First-principles data

The etch step (*O)2(*S)SiF + HF(g) + HF(g) → (*O)(*S)SiF2 + *OH + HF(g) (HF breaking the Si-O back bond, with a second HF as the proton's relay; S in place of one of the site's O neighbours) on α-cristobalite SiO2(101) with 4.9 single silanols per nm² (1.63 nm² cell) was studied in rev-vdW-DF2//r2SCAN+rVV10 (remark: not checked against measurements; a better way to the gas may need less), where its desorption energy of the gaseous product equals 0.59 eV.